When HgMg2S3 (P3m1) (on the lattice of PbMg2S3) is calculated with HSE06, the theoretical smallest direct gap is 1.630 eV. We ran PBEsol on ZnY2SiN4 (I-42m) and found that its density is 4.894 g/cm³, its mean distance to the nearest neighbour is 1.941 Å, its lattice constant a is 4.876 Å, its lattice constant c is 9.343 Å and its mean distance from the Si site to its 4 nearest neighbours is 1.786 Å.